When a Br atom (no bond to the surface; accepting 2 H bonds from O) of reacted HBr (split into Br (with no bond to the surface) and H (on O)) on germanium (100) surface (2×1) whose dimers each carry one hydrogen atom and one OH group, with all the groups on the same side of the row (at a coverage of 0.78/nm²) is calculated with HSE06 ΔSCF on r2SCAN+rVV10 geometries (remark: not checked against measurements; other products may be lower), the Br 3d5/2 binding energy shift relative to Br bonded to H in gas-phase HBr is -4.97 eV.